DFT results

compound & symmetry & method & mass per unit volume [g/cm3] & E$_{compound}$ − E$_{competing}$ phases [meV atom⁻¹] & E$_{coh}$ [eV atom⁻¹] \\
\hline
rhombohedral YInSe$_3$ & #160 & r²SCAN+rVV10 & 5.12 & 26 & 4.43 \\